Computed values

formula	space group	theory	remark	formation energy referenced to the R3m phases of Mg3CdZn2S6 and Mg3CdZn2Te6 [meV per atom]
Zn2CdMg3Te3S3	Pm	r2SCAN meta-GGA	doubtful: it includes the strain energy of another functional's geometry	46.45